Simulation summary

BaCrO$_4$ (space group I4$_1$/a), (001) surface plane, nonmagnetic calculation | r2SCAN meta-GGA | ionization energy: 6.93 eV